Calculated properties

bare W(110), surface W atom (bonded to 2 H and 10 W, and to C and Hf of the adsorbate; 0.1 Å above the adsorbate-free surface's top heavy atom) beside reacted HfCp2Cl2 (split into C10H9ClHf (on W), H (on W) and Cl (on W)), coverage 0.88 per nm² by r²SCAN ΔSCF on r²SCAN+rVV10 geometries (remark: its lab check passed, but had no case like this; other products may be lower) → binding energy Eb of the tungsten 4f7/2 level with respect to the Fermi energy after calibration to one experimental line 31.42 eV, binding energy offset of the tungsten 4f7/2 photoemission peak from the substrate's own peak 0.03 eV, initial-state component of the W 4f7/2 binding energy shift with respect to the substrate line 0.19 eV, W 4f7/2 XPS shift due to final-state effects, measured from the substrate's own peak -0.16 eV
bare tetragonal W2N(001), of the β-Mo2N type by RPBE ΔSCF on r²SCAN+rVV10 geometries (remark: its lab check passed, but had no case like this; the surface is metastable, as it has a lower form; its calibration, in a metal, may not carry over) → binding energy of tungsten 4f7/2 core electrons in the bulk interior, relative to the Fermi energy and calibrated to one measured line 31.96 eV
monoclinic HfO2(010) between W(110) electrodes with 5.6 more O per nm², W atom (bonded to 2 O at 2.04 to 2.21 Å, 1 N at 2.14 Å and 6 W at 2.69 to 3.25 Å; bonded to the added N; in the electrode's outer plane) at N on O's site (1.7 Å into the monoclinic HfO2(010) from the electrode's outer plane) in a stack by PBEsol ΔSCF on r²SCAN geometries (remark: atoms' shifts narrowly missed their lab check; one small model of the interface) → binding energy of the tungsten 4f7/2 core level from the Fermi energy, calibrated using one experimental line 31.70 eV, W 4f XPS chemical shift from the mean line of the electrode interior in the defect-free stack 0.56 eV, W 4f initial-state shift with respect to the average binding energy in the electrode interior of the defect-free stack 0.69 eV, final-state contribution to the W 4f core-level shift relative to the mean line inside the electrode without the defect -0.13 eV
α-cristobalite SiO2(101) with 4.9 single silanols per nm², W atom (in C2H5F4W; bonded to 4 F and C, and to O of the surface) of the adsorbed product of the step O-WF5* + BEt3 → O-WEtF4* + BEt2F (earlier: WF6 binds at O-H and loses F as HF), coverage 0.61 per nm² by PBEsol ΔSCF on r²SCAN+rVV10 geometries (remark: its lab check passed, but had no case like this; its calibration, in a metal, may not carry over; the product may have lower forms; less sure, as electrons probably drifted into a level that the hole pulls down; functionals disagree widely; less sure for a transition metal in a compound) → W 4f7/2 XPS binding energy referred to the vacuum level of the surface before adsorption and calibrated to a single measured peak 42.29 eV
bare Ru(0001) slab, W atom (bonded to 6 F, and to Ru of the surface) of intact adsorbed WF6, coverage 0.99 × 10¹⁴ cm⁻² by PBEsol ΔSCF on r²SCAN+rVV10 geometries (remark: its lab check passed, but had no case like this; its calibration, in a metal, may not carry over; less sure for a transition metal in a compound) → binding energy Eb of the tungsten 4f7/2 level with respect to the Fermi energy after calibration to one experimental line 33.87 eV